DFT results

When PdBaSi3 (I4mm) is calculated with PBE, the formation energy per atom is -0.5 eV atom⁻¹.